First-principles data

With PBEsol+D3(BJ), we obtain for Mg6SeTe5 in R3 a harmonic average of the effective mass of holes over crystal directions of 0.464 m_0.
With r²SCAN, we obtain for GeC2Si5 in I-4 a volume per atom of 15 A^3/atom.
With GGA-PBEsol, we obtain for Ni4Y3La in Cm a bulk elastic modulus of 78 GPa.
With GGA-PBEsol, we obtain for BaMg2AsBi in P3m1 a volume per atom of 30 A^3/atom.
With GGA-PBEsol, we obtain for B2CS in I-42d a harmonic average of the effective mass of holes over crystal directions of 0.332 m_0, a G_Hill of 218.0 GPa, a Young's modulus E in the Hill approximation of 492.7 GPa, an elastic constant C11 of 461.2 GPa and an elastic constant C12 of 83.46 GPa.
With SCAN, we obtain for GaPt2Hf in P63/mmc (biaxially strained by +0.75% in the (11-20) plane) a DOS within ~0.2 eV of EF of 0.363 states/eV per atom.
Calculations on HgYCsBr6 in P312 (P = 1 GPa) with GW (G₀W₀@r²SCAN) yield a theoretical band-gap energy of 4.1 eV.
Calculations on PdTlRbF3Br in Pm (biaxially strained by -2% in the (001) plane) with r²SCAN (remark: without LO-TO splitting) yield a highest-frequency Γ mode without LO–TO splitting of 503 1/cm.
Calculations on B1 TlCl with GGA-PBEsol yield an electron effective mass of 0.32 m_0. In the lab, TlCl (Pm-3m) shows an electron mass of 0.56 m_e (polaron mass, low temperature, cyclotron resonance).
With r²SCAN, we obtain for ScBiS2 in C2/c (-2.4% uniaxial strain along [010], other dimensions held) a DOS within ~0.2 eV of EF of 0.117 states/eV per atom, a ΔE vs. the undeformed cell of 4.081 meV atom⁻¹ and a stress along the uniaxial loading direction (positive for tension) of -2.365 GPa.
Calculations on ZnSrO2 in R-3m (biaxially strained by -1% in the (10-10) plane) with r²SCAN yield a perpendicular strain ε⊥ along the (10-10) normal of 1.065 %.
Calculations on W5HfTa2 in Pmm2 with HSE yield a theoretical band-gap energy of 0.0 eV.